First-principles data

## α-cristobalite SiO2(101) surface with 4.9 single silanol groups/nm², reaction O-Y(C5H5)2* + H2O → O-Y(C5H5)(OH)* + CpH (co-reactant's ligand exchange; following O-H* + YCp3 → O-Y(C5H5)2* + CpH; the grafted Y is bonded to one O and one OH of the surface), 1.63 nm² cell
r2SCAN+rVV10 results
ZPE correction to the activation energy relative to the adsorbed state: -0.13 eV
zero-point energy correction to the transition-state energy relative to the separated reactants: -0.05 eV
ZPE contribution to ΔE_rxn (separated products relative to separated reactants): 0.00 eV